Calculated properties

We ran PBEsol ΔSCF on r2SCAN+rVV10 geometries on a C atom (bonded to H and 3 C; one of 3 alike) of intact adsorbed Al(iBu)3 on α-cristobalite SiO2(101) with 4.9 single silanols per nm² (coverage 0.61 per nm²) (remark: not checked against measurements) and found that its core-level C 1s binding-energy shift (relative to C bonded to H and 3 C in gaseous Al(iBu)3) is -0.59 eV.